First-principles data

diamond cubic silicon (Fd-3m, no. 227), Au_Si-Sn_Si associate, charge 0, spin 1/2, about Cs symmetry, nucleus: Si with 4 Si at 2.32 to 2.36 Å, 4.7 Å from the atom with the most spin, mean of 2 alike; DD-PBE0 on HSE06 geometries (remark: the isotropic part lacks core polarization); isotropic hyperfine interaction with the ²⁹Si nucleus: -13.1 MHz; ²⁹Si anisotropic hyperfine parameter b (with A∥ = a + 2b): -2.75 MHz